{"formula": "cesium lead triiodide (CsPbI3)", "sg": "Cmcm", "case": "temperature: 200", "xc": "r²SCAN+rVV10", "largest eigenvalue of κ_lat (r2SCAN, phonon BTE, T = 200 K) [W m⁻¹ K⁻¹]": 0.84, "average lattice thermal conductivity κ_L at 200 K without isotope scattering (Boltzmann transport equation, r2SCAN) [W m⁻¹ K⁻¹]": 0.68, "4-phonon to total scattering rate ratio for heat-carrying modes (phonon BTE, r2SCAN, 200 K) [%]": 11, "thermal-conductivity-weighted median phonon mean free path at 200 K from r2SCAN BTE calculations [nm]": 6.5, "BTE-calculated LTC along the a axis at 200 K using r2SCAN [W m⁻¹ K⁻¹]": 0.76, "BTE-calculated b-direction phonon thermal conductivity κ_ph at 200 K in r2SCAN [W m⁻¹ K⁻¹]": 0.43}